Computed values

[DFT-HSE06] SmOCl (samarium oxychloride) in P4/nmm, (001) face, Cl-terminated, with Sm beneath, from the bulk band edges (remark: 4f levels left out): ionization energy = 8.3 eV
[r2SCAN+U] SrxCa1−xV3O7 (x = 0.75) in Pnma, random mixed crystal: mean sizes of spin moments in atomic spheres (V) = 0.70 μB
[DFT-r2SCAN] Ca2MgAl2Si3O12 in P-1, (100) face, terminated by 2 O (out of Si2O4), with Si2O2 (out of Si2O4) and O beneath, from the bulk band edges: electron affinity = 2.7 eV
[DFT-r2SCAN] Y2Zn3Ge in Fmmm, (001) surface, ending in half a plane of Y over ZnGe: tensile surface stress averaged over directions = 1.1 N/m
[r2SCAN with HSE06 band edges] PbTi2O6 in C2/m, Sb replacing Pb: unpaired electrons (charge +1) = 0.00, unpaired electrons (charge 0) = 1
[r2SCAN with HSE06 band edges] α-gallium nitride, Sb replacing Ga (remark: further charges may be stable): emission width at 300 K (hole capture at charge +1) = 0.55 eV
[DFT-HSE06] Zn3TeSe2 in Cc, Al replacing Zn, site 4a at 0 0.08 0: transition level above valence band (+1/0) = 2.25 eV, transition level below conduction band (+1/0) = 0.02 eV
[DFT-r2SCAN] hafnon (hafnium silicate), complex of Al replacing Si and F replacing O (remark: Al_Si–F_O(-2) has rearranged away from the named sites; the host may rearrange around Al_Si–F_O(-2)): metastable transition level above valence band (-1/-2) = 5.05 eV
[r2SCAN+rVV10] Rb2ZnBr4 (rubidium tetrabromozincate) in Pnma, (010) face, Br-terminated, with Rb2ZnBr2 beneath: tensile surface stress averaged over directions = -0.1 N/m
[DFT-HSE06] CdxMg1−xTe (x = 0.371) in F-43m, random mixed crystal: calculated band gap with spin-orbit coupling = 2.34 eV, calculated gap bowing = 0.34 eV
[DFT-HSE06] SrMg2Sb2 in P-3m1, vacancy on the Sb sublattice (remark: further charges may be stable): transition level above valence band (+2/+1) = 0.12 eV, transition level below conduction band (+2/+1) = 1.37 eV, transition level above valence band (+1/0) = 1.48 eV, transition level below conduction band (+1/0) = 0.02 eV
[r2SCAN with HSE06 band edges] orthorhombic MgSiN2 in Pna21, C on N's site, site 4a at 0.11 0.16 0.42: zero phonon line (electron capture at charge 0) = 3.44 eV, relaxation energy (electron capture at charge 0) = 0.72 eV, mean phonon energy (electron capture at charge 0) = 83 meV, lower bound on the Huang Rhys factor (electron capture at charge 0) = 8.7, classical barrier to nonradiative capture (electron capture at charge 0) = 2.56 eV, emission peak if radiative (electron capture at charge 0) = 2.72 eV
[DFT-HSE06] periclase (magnesium oxide), N replacing O: transition level above valence band (+3/+1) = 0.29 eV, transition level below conduction band (+3/+1) = 6.25 eV, transition level above valence band (+1/0) = 1.07 eV, transition level below conduction band (+1/0) = 5.47 eV, transition level above valence band (0/-1) = 2.45 eV, transition level below conduction band (0/-1) = 4.10 eV
[r2SCAN+rVV10] chalcopyrite MgSnAs2 in I-42d, (101) face, terminated by half a layer of As, with Mg, As and Sn beneath, from the bulk band edges: electron affinity = 3.7 eV
[DFT-r2SCAN] Er2RuIn in P4/mmm, (001) face, In-terminated, with Er beneath: work function = 3.8 eV
[DFT-HSE06] Li4Ta3NbO12 in R3, interstitial H: transition level above valence band (+1/0) = 4.33 eV, transition level below conduction band (+1/0) = 0.86 eV, transition level above valence band (0/-1) = 4.74 eV, transition level below conduction band (0/-1) = 0.45 eV
[r2SCAN+rVV10 with HSE06 band edges] tetradymite (Bi2Te2S) in R-3m, antisite S on the Bi sublattice, in the growth that favours it most (remark: further charges may be stable): formation energy with Fermi level in mid gap = 1.65 eV
[r2SCAN+rVV10] Na2Pd(OH)6 in P-3: energy above hull = 0.0 meV/atom, cohesive energy = 3.71 eV/atom, density = 3.26 g/cm³; vs measured: Na2Pd(OH)6 (P-31m): density 3.07 g/cm³ (single crystal, X-ray density)
[r2SCAN+rVV10] PbSnTe2 in R-3m, (10-11) surface, ending in half a plane of Sn over Te, from the bulk band edges: electron affinity = 3.9 eV
[DFT-HSE06] CdSnxSi1−xAs2 (x = 0.1) in I-42d, random mixed crystal: calculated band gap = 1.4 eV
[DFT-r2SCAN] Y3Ir2Ge3 in Cmcm, (001) surface, ending in YGe over Y and, on the other side, ending in Y over Ir: mean surface energy = 1.30 J/m², mean tensile surface stress averaged over directions = 0.8 N/m
[DFT-r2SCAN] Zr2Co2In in P4/mbm, isolated Cu solute atom (remark: it replaces Co): heat of solution at saturation = -0.06 eV, change of volume = 0.6 Å³ per solute atom
[r2SCAN with HSE06 band edges] Ag3NSeO3 in R3c, C replacing O, in equilibrium with the phases into which the crystal would decompose: formation energy with Fermi level at valence band top (charge +2) = 2.53 eV, formation energy with Fermi level at valence band top (charge +1) = 3.04 eV, formation energy with Fermi level at valence band top (charge 0) = 4.05 eV
[DFT-HSE06] Hf3ZrO8 in P1, (10-1) surface, ending in 2 O over O and Hf, from the bulk band edges: ionization energy = 7.0 eV